{"compound": "3C-carborundum", "system": "P_i defect, q = +5, without phonon-carrier scattering", "method": "r2SCAN + T-matrix and Boltzmann transport", "remark": "this method missed its lab check on dopants that give free carriers; the defect's scattering is probably a little low; may not be converged in the phonon mesh", "lattice thermal conductivity κ_L (300 K, 1e17 defects/cm³) [W/mK]": 504, "phonon thermal conductivity at 300 K and a defect density of 1 × 10¹⁸ cm⁻³ [W/mK]": 494, "κ_L at 300 K with 1 × 10¹⁹ defects/cm³ [W/mK]": 426, "lattice heat conductivity for 1 × 10²⁰ defects per cubic centimetre at 300 K [W/mK]": 261}